Calculated properties

Q: What does transition-state theory on r2SCAN+rVV10 give for the reaction C6H4N3* + H* → benzotriazole at a full inhibitor layer of benzotriazole (bound by benzotriazole + OH* → C6H4N3* + H2O; 2.1 per nm²) on amorphous SiO2 with 4.1 OH/nm² (supercell area of 1.45 nm²) (remark: this method missed its lab check on layers' densities and losses; one patch of a glass that a learned potential made; the saddle covers only part of the step; the slab has a lower form)?
A: The lg(r_net / s⁻¹) per site, competing pathways excluded, T = 150 °C is -13.6, the lg(r_net / s⁻¹) per site, competing pathways excluded, T = 250 °C is -7.5, the lg(r_net / s⁻¹) per site, competing pathways excluded, T = 350 °C is -3.4 and the lg(r_net / s⁻¹) per site, competing pathways excluded, T = 450 °C is -0.5.